Simulation summary

- rhombohedral LaAlO₃, Sn_La center, using elemental reference phases for the atomic chemical potentials: r2SCAN with HSE06 band edges (remark: not checked against measurements) formation energy with Fermi level in mid gap 7.36 eV, most stable charge with Fermi level in mid gap -1 e
- zinc-blende SiC, Ga_Si center, using elemental reference phases for the atomic chemical potentials: r2SCAN with HSE06 band edges (remark: not checked against measurements) formation energy with Fermi level in mid gap 2.32 eV, most stable charge with Fermi level in mid gap -1 e
- ZnO, vanadium substituting for Zn, using elemental reference phases for the atomic chemical potentials: rev-vdW-DF2 with HSE06 band edges (remark: an unsure finite-size correction; not checked against measurements) formation energy with Fermi level in mid gap -2.69 eV, most stable charge with Fermi level in mid gap 3 e
- trigonal LiNbO₃, Ruᵢ center, using elemental reference phases for the atomic chemical potentials: r2SCAN with HSE06 band edges (remark: a lower state may be missing; an unsure finite-size correction; the guest may have taken a host atom's site; not checked against measurements) formation energy with Fermi level in mid gap 0.14 eV, most stable charge with Fermi level in mid gap 4 e
- zinc-blende InP (F-43m), Rh on In's site, in the growth that favours it most, with chemical potentials relative to the elements of -1.11 eV for Rh and -0.14 eV for In: r2SCAN+rVV10 with HSE06 band edges (remark: not checked against measurements) formation energy with Fermi level in mid gap 2.83 eV
- bixbyite In₂O₃, Ag_In center, 24d site, coordinated by 6 O at 2.19 Å on average, elemental reservoirs: DFT-HSE06 (remark: not checked against measurements) formation energy with Fermi level in mid gap 5.29 eV, most stable charge with Fermi level in mid gap 0.00 e, formation energy with Fermi level at valence band top (charge +2) 4.42 eV, formation energy with Fermi level at valence band top (charge +1) 4.56 eV, formation energy with Fermi level at valence band top (charge 0) 5.29 eV, formation energy with Fermi level at valence band top (charge -1) 7.21 eV
- GaN, Sb_Ga center, using elemental reference phases for the atomic chemical potentials: DFT-HSE06 (remark: not checked against measurements) formation energy with Fermi level in mid gap 2.98 eV, most stable charge with Fermi level in mid gap 2 e, formation energy with Fermi level at valence band top (charge +2) -0.23 eV, formation energy with Fermi level at valence band top (charge +1) 2.42 eV, formation energy with Fermi level at valence band top (charge 0) 5.14 eV
- tetragonal PbTiO₃ (P4mm), Ge_Ti center, using elemental reference phases for the atomic chemical potentials: rev-vdW-DF2 with HSE06 band edges (remark: not checked against measurements) formation energy with Fermi level in mid gap 4.83 eV, most stable charge with Fermi level in mid gap 0.00 e
- tetragonal BaTiO₃ (P4mm), Mgᵢ center, using elemental reference phases for the atomic chemical potentials: DFT-HSE06 (remark: the perfect host is probably unstable at 0 K; a lower state may be missing; not checked against measurements) formation energy with Fermi level in mid gap -0.71 eV, most stable charge with Fermi level in mid gap 2 e, formation energy with Fermi level at valence band top (charge +2) -4.08 eV
- cubic Y₂O₃, Cu_Y center, Wyckoff site 8a, coordination number 6 with O ligands, mean distance 2.28 Å, each chemical potential equal to the energy per atom of the pure element: rev-vdW-DF2 with HSE06 band edges (remark: not checked against measurements) formation energy with Fermi level in mid gap 8.88 eV, most stable charge with Fermi level in mid gap -1 e
- alpha-AlF3 (R-3c), H on F's site, with the pure elements as reservoirs: rev-vdW-DF2 with HSE06 band edges (remark: not checked against measurements) formation energy with Fermi level in mid gap 4.96 eV, most stable charge with Fermi level in mid gap 0.00 e
- zinc-blende BP (F-43m), Oᵢ center, using elemental reference phases for the atomic chemical potentials: r2SCAN with HSE06 band edges (remark: a lower state may be missing; not checked against measurements) formation energy with Fermi level in mid gap -0.02 eV, most stable charge with Fermi level in mid gap 0.00 e
- ordered In₀.₇₅Al₀.₂₅As (P-43m), Mo_In center, ordered structure, atoms exchanged with the bulk elements: r2SCAN+rVV10 with HSE06 band edges (remark: not checked against measurements) formation energy with Fermi level in mid gap 2.16 eV, most stable charge with Fermi level in mid gap 1 e
- Si₂CN₄ (Aea2), In_Si center, using elemental reference phases for the atomic chemical potentials: r2SCAN with HSE06 band edges (remark: not converged with the cell's size; not checked against measurements) formation energy with Fermi level in mid gap 3.54 eV, most stable charge with Fermi level in mid gap -1 e
- ferroelectric LiTaO₃, Ti_Li center, using elemental reference phases for the atomic chemical potentials: r2SCAN with HSE06 band edges (remark: not checked against measurements) formation energy with Fermi level in mid gap -3.71 eV, most stable charge with Fermi level in mid gap 3 e
- InAs, Al_In center, using elemental reference phases for the atomic chemical potentials: rev-vdW-DF2 with HSE06 band edges (remark: not checked against measurements) formation energy with Fermi level in mid gap -0.66 eV, most stable charge with Fermi level in mid gap 0.00 e
- B-Ta₂O₅, Hᵢ center, using elemental reference phases for the atomic chemical potentials: r2SCAN with HSE06 band edges (remark: a lower state may be missing; not checked against measurements) formation energy with Fermi level in mid gap -0.87 eV, most stable charge with Fermi level in mid gap 1 e
- B-Nb₂O₅, Mgᵢ center, using elemental reference phases for the atomic chemical potentials: DFT-HSE06 (remark: a lower state may be missing; not checked against measurements) formation energy with Fermi level in mid gap -5.16 eV, most stable charge with Fermi level in mid gap 2 e, formation energy with Fermi level at valence band top (charge +2) -9.33 eV
- rutile SnO₂, Sb_Sn center, using elemental reference phases for the atomic chemical potentials: DFT-HSE06 (remark: not checked against measurements) formation energy with Fermi level in mid gap -0.26 eV, most stable charge with Fermi level in mid gap 1 e, formation energy with Fermi level at valence band top (charge +1) -1.69 eV
- tetragonal SnO, Sb_Sn center, using elemental reference phases for the atomic chemical potentials: r2SCAN+rVV10 with HSE06 band edges (remark: an unsure finite-size correction; not checked against measurements) formation energy with Fermi level in mid gap 0.92 eV, most stable charge with Fermi level in mid gap 1 e
- α-GeTe (R3m), Li on Ge's site, with the pure elements as reservoirs: DFT-HSE06 (remark: not checked against measurements) formation energy with Fermi level in mid gap -1.98 eV, most stable charge with Fermi level in mid gap -1 e, formation energy with Fermi level at valence band top (charge -1) -1.61 eV
- AlAs, N_As center, using elemental reference phases for the atomic chemical potentials: r2SCAN with HSE06 band edges (remark: not checked against measurements) formation energy with Fermi level in mid gap 0.25 eV, most stable charge with Fermi level in mid gap 0.00 e
- 2H-WSe2 (P63/mmc), interstitial Li, with the pure elements as reservoirs: rev-vdW-DF2 with HSE06 band edges (remark: a lower state may be missing; not checked against measurements) formation energy with Fermi level in mid gap -0.53 eV, most stable charge with Fermi level in mid gap 1 e
- h-BN (P6₃/mmc), Taᵢ center, using elemental reference phases for the atomic chemical potentials: DFT-HSE06 (remark: a lower state may be missing; a hybrid suits this metal reservoir poorly; not checked against measurements) formation energy with Fermi level in mid gap 5.76 eV, most stable charge with Fermi level in mid gap 1 e, formation energy with Fermi level at valence band top (charge +2) 1.02 eV, formation energy with Fermi level at valence band top (charge +1) 3.01 eV, formation energy with Fermi level at valence band top (charge 0) 5.99 eV, formation energy with Fermi level at valence band top (charge -1) 10.65 eV
- YAl₃N₄ (Cm), Hf_Al center, chemically ordered alloy, 2a site, 4 N neighbors, mean bond length 1.95 Å, elemental reservoirs: r2SCAN with HSE06 band edges (remark: not checked against measurements) formation energy with Fermi level in mid gap -1.22 eV, most stable charge with Fermi level in mid gap 1 e
- Si, Ir_Si center, using elemental reference phases for the atomic chemical potentials: DFT-HSE06 (remark: a hybrid suits this metal reservoir poorly; not checked against measurements) formation energy with Fermi level in mid gap 0.63 eV, most stable charge with Fermi level in mid gap 0.00 e, formation energy with Fermi level at valence band top (charge +1) 0.08 eV, formation energy with Fermi level at valence band top (charge 0) 0.63 eV
- HfZrO4 (P-1), C on O's site, an ordered alloy, on the 2i site with 1 Hf + 2 Zr + 1 O neighbours at a mean 2.20 Å, with the pure elements as reservoirs: r2SCAN with HSE06 band edges (remark: not checked against measurements) formation energy with Fermi level in mid gap 8.47 eV, most stable charge with Fermi level in mid gap 3 e
- FeSi-type RuSi (P213), O on Si's site, with the pure elements as reservoirs: DFT-HSE06 (remark: an unsure finite-size correction; not checked against measurements) formation energy with Fermi level in mid gap 2.40 eV, most stable charge with Fermi level in mid gap 0.00 e, formation energy with Fermi level at valence band top (charge 0) 2.40 eV
- rutile GeO₂ (P4₂/mnm), Mo_Ge center, using elemental reference phases for the atomic chemical potentials: rev-vdW-DF2 with HSE06 band edges (remark: not checked against measurements) formation energy with Fermi level in mid gap -0.68 eV, most stable charge with Fermi level in mid gap 1 e
- zircon-type HfSiO₄, B_O center, using elemental reference phases for the atomic chemical potentials: r2SCAN with HSE06 band edges (remark: not checked against measurements) formation energy with Fermi level in mid gap 8.75 eV, most stable charge with Fermi level in mid gap 2 e
- ZnTe, Sn_Zn center, using elemental reference phases for the atomic chemical potentials: r2SCAN+rVV10 with HSE06 band edges (remark: not checked against measurements) formation energy with Fermi level in mid gap 2.02 eV, most stable charge with Fermi level in mid gap 0.00 e
- orthorhombic Sb₂Se₃, P_Sb center, 4c Wyckoff site, 6 Se neighbors at an average of 2.95 Å, chemical potentials referenced to the elemental phases (Δμ_i = 0): rev-vdW-DF2 with HSE06 band edges (remark: not checked against measurements) formation energy with Fermi level in mid gap 0.78 eV, most stable charge with Fermi level in mid gap 0.00 e